At the DD-PBE0 on HSE06 geometries level, the N–vacancy complex (NO–VY) in C-type yttrium(III) oxide (charge +1, spin 1/2, on the Y site with 6 O at a mean 2.28 Å, about C1 symmetry, nucleus: Y with 6 O at 2.22 to 2.43 Å, 3.62 Å from the atom with the most spin) (remark: the isotropic part lacks core polarization) shows an isotropic HFCC of ⁸⁹Y of 1.25 MHz and an anisotropic ⁸⁹Y hyperfine parameter b (A∥ = a + 2b) of -0.07 MHz.